Compound  Space group  Functional  Calculated smallest direct gap [eV]
BaGaAlSe4  P4/nbm  DFT-HSE06  3.20
NaIn(SeO4)2  #12  DFT-HSE06  4.66
PbPtS  P213  DFT-HSE06  0.67
cubic GaMo4S8  -  DFT-HSE06  1.10